Simulation summary

Q: What does HSE06 give for the (Ca(Al)–Ga(Al)) defect complex in wurtzite AlN (charge +1, spin 1, about C1 symmetry, nucleus: Al with 4 N at 1.85 to 1.91 Å, 3.93 Å from the atom with the most spin) (remark: the isotropic part lacks core polarization)?
A: The principal ²⁷Al hyperfine value (smallest in size) is -13.2 MHz, the principal ²⁷Al hyperfine value (middle in size) is -14.3 MHz and the principal ²⁷Al hyperfine value (largest in size) is -14.6 MHz.

Task: estimate the HSE06 result for the (Si(Al)–Si(Al)) defect complex in α-Al₂O₃ (charge +1, spin 1/2, about C1 symmetry, nucleus: Al with 6 O at 1.84 to 1.98 Å, 3.36 Å from the atom with the most spin) (remark: this charge is never the stable one; the isotropic part lacks core polarization).
Answer: principal ²⁷Al hyperfine value (smallest in size) 15.8 MHz, principal ²⁷Al hyperfine value (middle in size) 15.9 MHz and principal ²⁷Al hyperfine value (largest in size) 19.3 MHz